First-principles data

- Si3N4/Si(001) stack, interstitial H (charge +1; 1.5 Å into the amorphous Si3N4 from the interface; nearest its centre are H at 0.0 Å, N at 1.0 Å and Si at 2.3 Å) in a stack: PBEsol on HSE06 geometries (remark: atoms' shifts narrowly missed their lab check; one small model of the interface) change in N 1s binding energy on introducing the defect (initial-state model, single atom, higher in value of 2 kinds of site 2.8 Å from the defect centre) 0.51 eV, defect-induced initial-state N 1s binding-energy shift for one atom 2.9 Å from the defect center (lower-valued of 2 site types at that distance) 0.50 eV, change in N 1s binding energy on introducing the defect (initial-state model, single atom, higher in value of 2 kinds of site 2.9 Å from the defect centre) 0.77 eV, defect-induced initial-state ΔEB(N 1s) for one atom at a distance of 3.1 Å from the defect center 0.36 eV, defect-induced initial-state ΔEB(Si 2p) for one atom at a distance of 3.1 Å from the defect center 0.36 eV, defect-induced initial-state Si 2p binding-energy shift averaged over 2 atoms 3.3 Å from the defect center 0.41 eV
- monoclinic HfO2(010) slab contacted on both sides by TiN(001), with a surplus of 3.7 O atoms nm⁻², O vacancy (2.0 Å into the monoclinic HfO2(010) from the electrode's outer plane; nearest its centre are Hf at 2.3 Å, Ti at 2.3 Å and Hf at 2.4 Å) in a stack: PBEsol on r²SCAN geometries (remark: atoms' shifts narrowly missed their lab check; one small model of the interface; a lower structure may be missing) change in N 1s binding energy on introducing the defect (initial-state model, single atom, higher in value of 2 kinds of site 3.2 Å from the defect centre) 0.05 eV, defect-induced initial-state ΔEB(Ti 2p) for one atom at a distance of 3.2 Å from the defect center 0.05 eV, defect-induced initial-state ΔEB(O 1s) for one atom at a distance of 3.5 Å from the defect center 0.13 eV
- Si3N4 on polar-face Al0.25Ga0.75N, Al dangling bond (backed by three N) (charge +1; 1.2 Å into the Al0.25Ga0.75N from the interface at the metal face (0001) of Al0.25Ga0.75N; nearest its centre are Al at 0.0 Å, N at 1.8 Å and N at 1.8 Å) in a stack: PBEsol on HSE06 geometries (remark: atoms' shifts narrowly missed their lab check; one small model of the interface) defect-induced initial-state ΔEB(N 1s) for one atom at a distance of 3.7 Å from the defect center 0.29 eV